3C-SiC [F-43m], Te_{C} defect, charge +1, 1 unpaired electron by DFT-HSE06 -> Te self-force constant (same in all directions) 25.6 eV/Å²